Calculated properties

the reaction HCHO* → CH2* + O* on Ir(111)
functional: r2SCAN+rVV10//rev-vdW-DF2
remark: the same calculation in rev-vdW-DF2 missed its lab check
energy barrier for the surface reaction from the adsorbed initial state: 1.03 eV
saddle-point energy with respect to the gaseous reactant: -0.30 eV

RuH(PF3)3* dissociation to Ru(PF3)3* + H* at the (0001) surface of ruthenium
functional: r2SCAN+rVV10//rev-vdW-DF2
remark: the same calculation in rev-vdW-DF2 missed its lab check
energy barrier for the surface reaction from the adsorbed initial state: 0.12 eV

the reaction MoF4* → MoF3* + F* on Si-terminated Mo3Si(110)
functional: RPBE//rev-vdW-DF2
remark: a bond is so stretched that an adsorbate may be little more than its pieces
energy barrier for the surface reaction from the adsorbed initial state: 0.16 eV

reaction Mo((CH3)3CN)2(N(CH3)2)2* → Mo(CH3C(CH2)(CH3)N)((CH3)3CN)(N(CH3)2)2* + H* on Mo(110) precovered with 3.4 C2H5 per nm², supercell area of 1.75 nm²
functional: rev-vdW-DF2
remark: this method missed its lab check on clean surfaces' barriers; the layer rearranges into a higher form than its reference, and a lower one may exist
energy barrier for the surface reaction from the adsorbed initial state: 0.72 eV
saddle-point energy with respect to the gaseous reactant: -1.56 eV
transition-state energy relative to that on the clean surface, both referenced to the gas phase: 2.36 eV

Ta(NH2)(HI)* dissociation into Ta(NH2)* + HI* on the nitrogen-terminated (10-11) surface of ε-TaN
functional: rev-vdW-DF2
remark: this method missed its lab check
energy barrier for the surface reaction from the adsorbed initial state: 0.36 eV

the reaction Cu(dmap)* → Cu* + dmap* on Al-terminated θ-CuAl2(001), dmap: 1-dimethylamino-2-propoxide
functional: RPBE//rev-vdW-DF2
remark: the saddle has no imaginary mode on a rigid slab; the surface itself rearranges
energy barrier for the surface reaction from the adsorbed initial state: 0.42 eV

SiHF2* dissociation to SiF2* + H* at the (111) surface of rhodium
functional: rev-vdW-DF2
remark: this method missed its lab check; the saddle is mainly another motion than the bond's breaking
energy barrier for the surface reaction from the adsorbed initial state: 0.01 eV

reaction Al(CH3CH(CH2)CH3)(Cp)* → Al(Cp)* + CH3CH(CH2)CH3* on Al-terminated RuAl(100)
functional: RPBE//rev-vdW-DF2
remark: the saddle has no imaginary mode on a rigid slab
energy barrier for the surface reaction from the adsorbed initial state: 0.48 eV

C2* → 2 C* on the N/Ti-terminated TiN(100) surface
functional: RPBE//rev-vdW-DF2
energy barrier for the surface reaction from the adsorbed initial state: 1.84 eV

MoSi2(10-11) surface reaction CH3CC* → CH2CC* + H* (hexagonal crystal structure, Si-terminated slab)
functional: RPBE//rev-vdW-DF2
energy barrier for the surface reaction from the adsorbed initial state: 1.56 eV

the reaction CHNH2* → NH2* + CH* on Al-terminated Al3Ti(110)
functional: optB88-vdW//rev-vdW-DF2
remark: the same calculation in rev-vdW-DF2 missed its lab check
energy barrier for the surface reaction from the adsorbed initial state: 0.52 eV

reaction AlH3(N(CH3)3)* → AlH3* + N(CH3)3* on Al/Ni-terminated NiAl(110) precovered with 22.4 Ni per nm², supercell area of 0.94 nm²
functional: optB88-vdW//rev-vdW-DF2
remark: the same calculation in rev-vdW-DF2 missed its lab check on clean surfaces' barriers; a bond is so stretched that an adsorbate may be little more than its pieces; an adsorbed state may be short-lived; it may split as it lands; the barrier may be far too high, as the path may not begin at the reactant's lowest pose; only an estimate, as no saddle converged
energy barrier for the surface reaction from the adsorbed initial state: 0.99 eV

SiH2* dissociation to SiH* + H* at the (111) surface of nickel
functional: optB88-vdW//rev-vdW-DF2
remark: the same calculation in rev-vdW-DF2 missed its lab check
energy barrier for the surface reaction from the adsorbed initial state: 0.02 eV

the reaction Si2H6* → 2 SiH3* on W(110)
functional: optB88-vdW//rev-vdW-DF2
remark: the same calculation in rev-vdW-DF2 missed its lab check; an adsorbate has partly split; it probably has a faster way to split
energy barrier for the surface reaction from the adsorbed initial state: 0.52 eV

surface reaction Co(CH3N(CH2)CH2CH2N(CH3)CH3)(ads) → Co(ads) + CH3N(CH2)CH2CH2N(CH3)CH3(ads) on CoSi2(111) (Si termination)
functional: optB88-vdW//rev-vdW-DF2
remark: the same calculation in rev-vdW-DF2 missed its lab check
energy barrier for the surface reaction from the adsorbed initial state: 0.92 eV

the reaction cyclo[CH(SiCl2)CHCHCHCH]* → (Cp)* + SiCl2* on Si-terminated TiSi(210) (axes b < c < a)
functional: rev-vdW-DF2
remark: this method missed its lab check; the saddle has no imaginary mode on a rigid slab; the saddle is mainly another motion than the bond's breaking
energy barrier for the surface reaction from the adsorbed initial state: 0.33 eV